Computed values

Q: What does GGA-PBEsol give for diffusion of the pair of substitutional S and a vacancy on Ir sites along the Σ5 (310)[001] symmetric tilt grain boundary in CsCl-type IrAl (remark: not checked against measurements)?
A: The defect segregation energy with respect to bulk IrAl (negative = bound) is -1.29 eV.